Simulation summary

HSE06 hybrid DFT gives Cd on Si's site in diamond cubic Si in Fd-3m (charge 0, spin 1, about C3v symmetry, nucleus: Si with 4 Si at 2.35 to 2.36 Å, 3.71 Å from the atom with the most spin, mean of 3 alike) (remark: the ground state is unsure; the isotropic part lacks core polarization) an isotropic ²⁹Si hyperfine coupling a of -5.54 MHz and an axial ²⁹Si hyperfine coupling b (A∥ = a + 2b) of -1.73 MHz.
HSE06 hybrid DFT gives a Fe-for-Si substitution in sinoite (Si2N2O) (charge +1, spin 3/2, about C1 symmetry, nucleus: Si with 1 O at 1.61 Å and 3 N at 1.71 to 1.76 Å, 2.99 Å from the atom with the most spin) (remark: the ground state is unsure; the isotropic part lacks core polarization) an isotropic ²⁹Si hyperfine coupling a of -5.87 MHz and an axial ²⁹Si hyperfine coupling b (A∥ = a + 2b) of -0.81 MHz.
DD-PBE0 on HSE06 geometries predicts that the O-O pair (O_C–O_C) in 4H-SiC (4H polytype, charge +1, spin 1/2, on the hexagonal site of C and the hexagonal site of C, about C1 symmetry, nucleus: Si with 4 C at 1.87 to 1.88 Å, 3.01 Å from the atom with the most spin) (remark: this charge is never the stable one; the isotropic part lacks core polarization) has an isotropic ²⁹Si hyperfine coupling a of -36.2 MHz and an axial ²⁹Si hyperfine coupling b (A∥ = a + 2b) of -3.53 MHz.
r2SCAN on HSE06 geometries predicts that interstitial Ta in β-Si3N4 in P63/m (charge -2, spin 1/2, about C1 symmetry, nucleus: Si with 4 N at 1.73 to 1.76 Å, 3.51 Å from the atom with the most spin) (remark: a lower, rearranged state exists; the isotropic part lacks core polarization) has an isotropic ²⁹Si hyperfine coupling a of -9.40 MHz and an axial ²⁹Si hyperfine coupling b (A∥ = a + 2b) of -0.28 MHz.
DD-PBE0 on HSE06 geometries predicts that C on O's site next to Sn on Si's site in alpha-quartz SiO2 in P3221 (charge +1, spin 1/2, about C1 symmetry, nucleus: Si with 4 O at 1.59 to 1.70 Å, 2.93 Å from the atom with the most spin) (remark: this charge is never the stable one; the isotropic part lacks core polarization) has an isotropic ²⁹Si hyperfine coupling a of -21.4 MHz and an axial ²⁹Si hyperfine coupling b (A∥ = a + 2b) of -1.94 MHz.
HSE06 hybrid DFT gives B on Si's site next to a vacancy of Si in zinc-blende SiGe in F-43m (an ordered alloy, charge 0, spin 1/2, about Cs symmetry, nucleus: Si with 4 Ge at 2.40 to 2.41 Å, 2.41 Å from the atom with the most spin, mean of 2 alike) (remark: the isotropic part lacks core polarization) an isotropic ²⁹Si hyperfine coupling a of -10.8 MHz and an axial ²⁹Si hyperfine coupling b (A∥ = a + 2b) of -4.56 MHz.